Simulation summary

* wurtzite gallium nitride, vacancy-vacancy pair (V_Ga–V_N), charge +3, spin 3/2, about Cs symmetry, nucleus: Ga with 4 N at 1.93 to 1.94 Å, 1.94 Å from the atom with the most spin, mean of 2 alike, the lower in isotropic coupling's size of 2 such: HSE06 (remark: a state with opposed spins is lower; the ground state is unsure; the isotropic part lacks core polarization) principal ⁶⁹Ga hyperfine value (smallest in size) -30.7 MHz, principal ⁶⁹Ga hyperfine value (middle in size) -33.9 MHz, principal ⁶⁹Ga hyperfine value (largest in size) -34.9 MHz
* beta-gallium oxide in C2/m, no. 12, N in an interstitial position (Nᵢ), charge 0, spin 1/2, about C1 symmetry, nucleus: Ga with 3 O at 1.82 to 1.84 Å and 1 N at 1.89 Å, 1.89 Å from the atom with the most spin: HSE06 (remark: the isotropic part lacks core polarization) principal ⁶⁹Ga hyperfine value (smallest in size) -61.2 MHz, principal ⁶⁹Ga hyperfine value (middle in size) -75.0 MHz, principal ⁶⁹Ga hyperfine value (largest in size) -79.0 MHz